DFT results

rhombohedral Mg₂HfTiO₆ [R3]
functional: an optimally tuned hybrid (PBE-based, with a spin-orbit correction)
computed Eg,dir − Eg,fund (OT hybrid functional): 0.03 eV